DFT results

Within r2SCAN, AgPbSeF (P4/nmm) (-0.5% biaxial strain in the (001) plane) (remark: without LO-TO splitting) is found to have a highest optical phonon frequency at Γ of 256 cm^-1.
Al$_2$CaO$_6$Sn (R3) was studied in r2SCAN (remark: without LO-TO splitting), where its highest optical phonon frequency at Γ equals 744 cm^-1.
Within r2SCAN, FeB-type BMn (Pnma) (remark: without LO-TO splitting) is found to have a highest optical phonon frequency at Γ of 777 cm^-1.
Hf3SiC (Pm-3m) was studied in SevenNet-l3i5 (machine-learned potential) (remark: without LO-TO splitting), where its highest optical phonon frequency at Γ equals 469 cm^-1.
AsLa$_4$PSb$_2$ (P2/m) (uniaxial strain ε = -0.5% along [001]) was studied in PET-OMat-S (machine-learned potential) (remark: without LO-TO splitting), where its highest optical phonon frequency at Γ equals 200 cm^-1.
AsCdPPb (I2$_1$2$_1$2$_1$) was studied in PBEsol (remark: without LO-TO splitting), where its highest optical phonon frequency at Γ equals 286 cm^-1.
AsIn$_3$S$_3$ (Cm) was studied in HSE06 (remark: without LO-TO splitting), where its highest optical phonon frequency at Γ equals 352 cm^-1.
Within r2SCAN, BInSb$_2$ (P$\bar{4}$m2) (+2% [100] uniaxial strain, lateral dimensions fixed) (remark: without LO-TO splitting) is found to have a highest optical phonon frequency at Γ of 489 cm^-1.
Sc3GaAl2N6 (P3m1) was studied in HSE06 (remark: without LO-TO splitting), where its highest optical phonon frequency at Γ equals 802 cm^-1.
SeTe$_7$Zn$_8$ (P3m1) (-3% (10$\bar{1}$0) biaxial strain) was studied in r2SCAN (remark: without LO-TO splitting), where its highest optical phonon frequency at Γ equals 236 cm^-1.
β-Cu2HgI4 (I-42m) (+3% uniaxial strain along [001], other dimensions held) was studied in r2SCAN (remark: without LO-TO splitting), where its highest optical phonon frequency at Γ equals 133 cm^-1.
BrINbTe$_2$ (P$\bar{1}$) was studied in HSE06+D3(BJ) (remark: without LO-TO splitting), where its highest optical phonon frequency at Γ equals 277 cm^-1.
Within r2SCAN, Ca$_2$FP (Pmmn) (+3% (001) biaxial strain) (remark: without LO-TO splitting) is found to have a highest optical phonon frequency at Γ of 325 cm^-1.
CuNiSb$_2$Sr$_2$ (P$\bar{6}$m2) (+1.2% (0001) biaxial strain) was studied in r2SCAN (remark: without LO-TO splitting), where its highest optical phonon frequency at Γ equals 192 cm^-1.
Within rVV10, GeS$_4$Sc$_2$ (R$\bar{3}$m) (remark: without LO-TO splitting) is found to have a highest optical phonon frequency at Γ of 347 cm^-1.
Sn4GeSe5 (I4) was studied in PBEsol (remark: without LO-TO splitting), where its highest optical phonon frequency at Γ equals 137 cm^-1.
Within PBEsol, BaP (P-6m2) (remark: without LO-TO splitting) is found to have a highest optical phonon frequency at Γ of 331 cm^-1.
GeSiSnSr$_2$ (Pm) was studied in PET-MAD-S 1.6 (machine-learned potential) (remark: without LO-TO splitting), where its highest optical phonon frequency at Γ equals 352 cm^-1.
H$_4$S$_3$SeSr$_2$ (Cm) (-3% [001] uniaxial strain, lateral dimensions fixed) was studied in rVV10 (remark: without LO-TO splitting), where its highest optical phonon frequency at Γ equals 2576 cm^-1.
Within r2SCAN, AlIn$_3$N$_5$Sc (R3m) (+3% [1$\bar{1}$00] uniaxial strain, lateral dimensions fixed) (remark: without LO-TO splitting) is found to have a highest optical phonon frequency at Γ of 726 cm^-1.
Within PBEsol, AsCu$_3$Fe$_3$Sb$_2$ (P$\bar{6}$) (remark: not the ground state; without LO-TO splitting) is found to have a highest optical phonon frequency at Γ of 260 cm^-1.
KInCl3 (R3) (+1% biaxial strain in the (0001) plane, other dimensions held) was studied in PBEsol (remark: without LO-TO splitting), where its highest optical phonon frequency at Γ equals 246 cm^-1.
Within PET-OMat-S (machine-learned potential), IrMoTaV (F$\bar{4}$3m) (remark: without LO-TO splitting) is found to have a highest optical phonon frequency at Γ of 218 cm^-1.
Al$_2$N$_5$Sc$_2$Y (R3m) (+1.5% (0001) biaxial strain) was studied in PET-OMat-S+D3(BJ) (machine-learned potential) (remark: without LO-TO splitting), where its highest optical phonon frequency at Γ equals 686 cm^-1.